Computed values

* Ag₂HgGeTe₂S₂ (Fmm2): r²SCAN + SOC (remark: The undoped crystal's own electrons and holes change the coefficient by 10 μV/K or more up to 10¹⁹ per cm³ at 300 K, up to 10²⁰ at 600 K and up to 10²⁰ at 900 K, and the second set's often at heavier doping and lower temperature too. Those values, of which some even have their sign reversed, hang on the overlap, and on giving electrons and holes the same relaxation time. r2SCAN can close a real gap. HSE06 gives these bands a gap of 0.43 eV) number density of carriers of each sign without doping at room temperature 2.7e+18 cm⁻³, number density of carriers of each sign without doping at 600 K 1.2e+19 cm⁻³, number density of carriers of each sign without doping at 900 K 3.3e+19 cm⁻³
* zinc-blende GaP: r²SCAN position of the strongest Raman peak 360 cm-1, area percentage of the strongest Raman peak 100, scattering efficiency of the most intense Raman band 610 ×10⁻⁹ per cm per sr, Raman scattering efficiency integrated over the whole spectrum 610 ×10⁻⁹ per cm per sr, average ion-clamped dielectric constant 9.36 [observed: electronic permittivity = 9.1 (optical dielectric constant)]
* LaMg₃As₃ (P6₃/mmc), n-type conduction: r²SCAN + SOC (remark: The undoped crystal's own electrons and holes change the coefficient by 10 μV/K or more up to 10¹⁸ per cm³ at 900 K, and the second set's often at heavier doping and lower temperature too. Those values hang on the gap, and on giving electrons and holes the same relaxation time. r2SCAN usually makes a gap too narrow. HSE06 gives these bands a gap of 1.20 eV) thermoelectric power at 900 K and a carrier density of 1e+18 cm⁻³ -613 μV K⁻¹, thermoelectric power at 900 K and a carrier density of 1e+19 cm⁻³ -484 μV K⁻¹, thermoelectric power at 900 K and a carrier density of 1e+20 cm⁻³ -289 μV K⁻¹, thermoelectric power at 900 K and a carrier density of 1e+21 cm⁻³ -110 μV K⁻¹
* Ag₂InBS₄ (I4̄): r²SCAN maximum e_33 over all directions 0.39 C/m2, effective d_33 along the optimum direction 11.7 pC/N, abs(d_h) 0.0 pC/N, highest longitudinal piezoelectric coefficient g 121 mV m/N, (k_t²)_max 1.6 %, largest effective e_31 of a substrate-clamped film 0.61 C/m2